DFT results

GGA-PBE predicts that wolframite-type ScTaO₄ has an average Sc-site bond length (8 nearest neighbors) of 2.417 Å.
GGA-PBE gives monoclinic LaScTa₂O₈ [C2, no. 5] an average Sc-site bond length (8 nearest neighbors) of 2.344 Å.
GGA-PBE predicts that monoclinic ScLuTa₂O₈ [P2, no. 3] has an average Sc-site bond length (8 nearest neighbors) of 2.421 Å.